Simulation summary

Crystal & Symmetry & Case & Functional & Density of states within about 0.2 eV of the Fermi level [states/eV per atom] \\
\hline
(110) rocksalt ZrN surface & Fm-3m, No. 225 & 11.2 Å thin film & WC & 0.402 \\
(100) orthorhombic AuSn2Sb2 surface & Aea2, No. 41 & 9.9 Å thin film & PBE & 0.346 \\